## RaBrCl(1 1 0) surface (space group Pnma)
r²SCAN+rVV10 results
remark: perhaps lowered by a distortion
surface energy: 0.3 J m⁻²

## Mg2OsH4 (space group Cmcm), (100) surface
r²SCAN+rVV10 results
surface energy: 1.0 J m⁻²

## BiCrTeO6 (space group P-31c), (10-12) surface
DFT (r2SCAN) results
surface energy: 0.9 J m⁻²

## half-Heusler ZrPdPb(1 1 0) surface
DFT (r2SCAN) results
surface energy: 1.6 J m⁻²

## InSnF3 (space group Cm), (010) surface
r²SCAN+rVV10 results
surface energy: 0.3 J m⁻²

## Fe3Al2Si3(0 1 0) surface (space group P-1), NM calculation
DFT (r2SCAN) results
surface energy: 2.0 J m⁻²

## Cu2BeI4(2 1 1) surface (space group I-42m)
r²SCAN+rVV10 results
surface energy: 0.3 J m⁻²

## Ta3Mn7FeAl(10-11) surface (space group P3m1)
DFT (r2SCAN) results
surface energy: 2.4 J m⁻²

## Ba2H3I(0001) surface (space group P-3m1)
DFT (r2SCAN) results
surface energy: 0.4 J m⁻²

## TmPt2B(11-21) surface (space group P6222)
DFT (r2SCAN) results
surface energy: 1.8 J m⁻²

## Hf2Zr6Pd3Ag(0 0 1) surface (space group P4/mmm)
DFT (r2SCAN) results
surface energy: 1.4 J m⁻²

## CaPt4Ge2(2 1 1) surface (space group P42/mnm)
DFT (r2SCAN) results
surface energy: 1.1 J m⁻²

## Fe(C4H8O2)Cl2·2H2O(0 1 1) surface (space group P21/c)
r²SCAN+rVV10 results
surface energy: 0.2 J m⁻²

## omega-zirconium(10-10) surface (space group P6/mmm)
DFT (r2SCAN) results
surface energy: 2.0 J m⁻²
experiment: Zr (α (hcp), P63/mmc): mean surface energy = 1.9 J/m²

## NiAs-type MnSe (space group P63/mmc), (20-21) surface
DFT (r2SCAN) results
surface energy: 0.6 J m⁻²

## Ti10Al3Sb3(10-12) surface (space group P-62m)
DFT (r2SCAN) results
surface energy: 1.7 J m⁻²